Calculations on I4/mmm ZrAl3 (001) grown on Cmcm InVO4 (011) with r²SCAN+rVV10 yield a shortest interfacial contact distance of 1.85 Å and an interfacial dipole energy of -1.00 eV.
With r²SCAN+rVV10, we obtain for Fm-3m Co2MnAl (111) grown on P6_3/mmc Ru (0001) an ideal work of separation of 4.65 J/m2, a shortest interfacial contact distance of 2.43 Å and a work function difference (Co2MnAl minus Ru) of -0.840 eV.
With r²SCAN+rVV10 with HSE06 band edges, we obtain for Pm-3n Nb3Ge (100) on top of P6_3mc BeO (10-10) (remark: this method failed a lab check: a barrier's change between two metals on one substrate) an n-SBH of 4.84 eV and a p-SBH of 4.76 eV.
With r²SCAN+rVV10, we obtain for Cmcm CrB (010) grown on P2_1/c Pb2O3 (10-1) (remark: this method failed a lab check: work of separation) an ideal work of separation of 3.33 J/m2.
With r²SCAN+rVV10, we obtain for F-43m CdS (110) grown on P4/nmm LaSF (001) an ideal work of separation of 0.752 J/m2, a shortest interfacial contact distance of 2.61 Å and an interfacial dipole energy of 0.296 eV.
Calculations on Fm-3m Ag(110) on F-43m NbFeSb(110) with r²SCAN+rVV10 yield a shortest interfacial contact distance of 2.57 Å and an interfacial dipole energy of -0.0187 eV.
With r²SCAN+rVV10, we obtain for ML Bi2Te3 supported on V (100) (remark: the sheet didn't stay whole) an unrelaxed work of adhesion of 4.24 J/m2, an out-of-plane spacing between the 2D layer and the electrode of 1.84 Å, a WF of the contact of 3.87 eV and an E_vac(with sheet) − E_vac(without sheet) of 0.828 eV.
Calculations on the Imma Zn2SnO4 (001) [spinel (100)]/I-42d AgAlSe2 (101) heterojunction with r²SCAN+rVV10 with HSE06 band edges yield a valence band offset of Zn2SnO4 with respect to AgAlSe2 of -1.39 eV and a conduction band offset of Zn2SnO4 with respect to AgAlSe2 of -0.885 eV.
With r2SCAN, we obtain for the (110) surface of PaAu3 in Fm-3m an E_vac − EF of 3.85 eV.
With r²SCAN+rVV10 with HSE06 band edges, we obtain for PbI2 on MoSTe (remark: this method failed a lab check: barrier for holes) a valence band offset of MoSTe with respect to PbI2 of 2.04 eV.
Calculations on the Pnma Ca2Sn (001)/P4_2/nmc ZrO2 (001) heterojunction with r²SCAN+rVV10 with HSE06 band edges yield a valence band offset of Ca2Sn with respect to ZrO2 of 5.11 eV and a conduction band offset of Ca2Sn with respect to ZrO2 of -0.205 eV.
Calculations on the Cu host with Na solute at T = 750 K with r2SCAN yield a ΔG_seg (bulk → GB) of -0.743 eV, a GB segregation energy at the energetically preferred site of -0.889 eV and a volume increase per atom of solute in solid solution of 7.10 Å³.
Calculations on Cmcm ZrSi2 (021) grown on Pm-3m RuAl (100) with r²SCAN+rVV10 yield an ideal work of separation of 5.68 J/m2, a shortest interfacial contact distance of 2.24 Å and a work function difference (ZrSi2 minus RuAl) of 0.421 eV.
With HSE06 + SOC, we obtain for the junction between GaAs and AlxGa1−xAs (x = 0.875) on a (001) GaAs substrate a conduction band offset of Al0.875Ga0.125As with respect to GaAs of 0.152 eV, a valence band offset of GaAs with respect to Al0.875Ga0.125As of 0.508 eV, a calculated band gap of GaAs of 1.30 eV and a calculated band gap of Al0.875Ga0.125As of 1.96 eV.
With r²SCAN+rVV10 with HSE06 band edges, we obtain for the I-42m Cu2CdGeTe4 (001)/P6_3/mmc Na3As (0001) heterojunction a valence band offset of Cu2CdGeTe4 with respect to Na3As of -0.0286 eV and a conduction band offset of Cu2CdGeTe4 with respect to Na3As of -0.220 eV.
Calculations on 1L-WTe2/1L-WSTe with r²SCAN+rVV10 yield a binding energy per unit area of 17.8 meV Å⁻², a d_interlayer of 3.94 Å and an interface dipole potential step of 0.0457 eV.
With r²SCAN+rVV10, we obtain for Pm-3m ScPd3(111) on R-3m Bi2Se3(0001) a shortest interfacial contact distance of 2.51 Å and an interfacial dipole energy of -0.112 eV.
Calculations on R-3m RbHoO2(0001) on Fm-3m K2O(111) with r²SCAN+rVV10 yield an ideal work of separation of 0.742 J/m2, a shortest interfacial contact distance of 2.59 Å and an interfacial dipole energy of -1.37 eV.
With r²SCAN+rVV10 with HSE06 band edges, we obtain for P63mc BeO(10-10) on I-42d CdSiAs2(110) a valence band offset of BeO with respect to CdSiAs2 of -3.97 eV and a conduction band offset of BeO with respect to CdSiAs2 of 4.17 eV.
With r²SCAN+rVV10 with HSE06 band edges, we obtain for Pnma Co2Si(100) on Pmc21 InGaN2(110) [wurtzite (10-10)] (remark: this method failed a lab check: a barrier's change between two metals on one substrate) an n-SBH of -0.0450 eV and a p-SBH of 1.64 eV.
With r²SCAN+rVV10, we obtain for R-3m CuCrO2(1-102) on Fm-3m LaP(100) an ideal work of separation of 1.03 J/m2, a shortest interfacial contact distance of 2.23 Å and an interfacial dipole energy of 0.385 eV.
Calculations on 1L-MoTe2/1L-WSSe with r²SCAN+rVV10 with HSE06 band edges yield a conduction band offset of MoTe2 with respect to WSSe of -0.375 eV.
With r2SCAN, we obtain for pyrite-type SiN2 an in-plane strain for the best match to the Si(111) substrate without symmetry breaking of 6.2 %, a smallest commensurate supercell area on Si(111) with at most 2% strain of 244 Å², an ε_misfit for the best simple lattice match to Si(111) without symmetry breaking of 6.2 % and an ε_misfit on Si(111) (best simple lattice match) of 6.2 %.
Calculations on Pca21 Bi2MoO6(110) on P42/mnm TiO2(100) with r²SCAN+rVV10 with HSE06 band edges yield a valence band offset of Bi2MoO6 with respect to TiO2 of 0.163 eV and a conduction band offset of Bi2MoO6 with respect to TiO2 of -0.167 eV.
Calculations on GaTa in P4/mmm, no. 123 with r2SCAN yield a minimal coincident interface area (MCIA) with ZnO(0001) at 2% tolerance of 45 Å² and a misfit strain for the best simple lattice match to ZnO(0001) of 14.6 %.
With HSE06 + SOC, we obtain for Si0.09375Ge0.90625/Hg0.3125Zn0.6875S on Ge(110) a valence band offset of Si0.09375Ge0.90625 with respect to Hg0.3125Zn0.6875S of 1.60 eV, a calculated band gap of Si0.09375Ge0.90625 of 0.749 eV and a calculated band gap of Hg0.3125Zn0.6875S of 1.91 eV.
With HSE06 + SOC, we obtain for the junction between InAs and InxGa1−xAs (x = 0.4375) on a (001) In0.8125Ga0.1875As substrate a conduction band offset of In0.4375Ga0.5625As with respect to InAs of 0.116 eV, a valence band offset of InAs with respect to In0.4375Ga0.5625As of -0.0588 eV, a calculated band gap of InAs of 0.313 eV and a calculated band gap of In0.4375Ga0.5625As of 0.370 eV.
Calculations on Fm-3m Cu (110) on top of P-6m2 InSe (0001), lattice match 2 with r²SCAN+rVV10 with HSE06 band edges (remark: this method failed a lab check: a barrier's change between two metals on one substrate) yield an n-SBH of -0.232 eV and a p-SBH of 1.33 eV.
With r²SCAN+rVV10 with HSE06 band edges, we obtain for the Pca2_1 HfO2 (110)/Cmcm MgTi2O5 (001) heterojunction, lattice match 3 a valence band offset of HfO2 with respect to MgTi2O5 of 0.202 eV and a conduction band offset of HfO2 with respect to MgTi2O5 of 1.79 eV.
Calculations on the F-43m AlP (110)/Pmc2_1 AlInN2 (100) [wurtzite (11-20)] heterojunction with r²SCAN+rVV10 with HSE06 band edges yield a valence band offset of AlP with respect to AlInN2 of 0.965 eV and a conduction band offset of AlP with respect to AlInN2 of 0.715 eV.
With r²SCAN+rVV10 with HSE06 band edges, we obtain for 1L-ZrSSe/1L-PtSSe a conduction band offset of ZrSSe with respect to PtSSe of -0.989 eV.
With r²SCAN+rVV10, we obtain for P6_3/mmc C (0001) grown on C2/c SnNb2O6 (001) a shortest interfacial contact distance of 3.09 Å and an interfacial dipole energy of -0.483 eV.